First-principles data

PBEsol run on trigonal TaWMoP3 in #156 finished: elastic stiffness constant C33 = 490.3 GPa, elastic stiffness constant C44 = 199.9 GPa
PBEsol run on In2AlPSb2 in P3m1 finished: elastic stiffness constant C33 = 100.5 GPa, elastic stiffness constant C44 = 21.30 GPa, Poisson's ratio (Hill) = 0.303, empirically predicted hardness HV = 3.484 GPa, isotropic aggregate VP = 4.048 km/s, polycrystalline transverse sound velocity = 2.154 km/s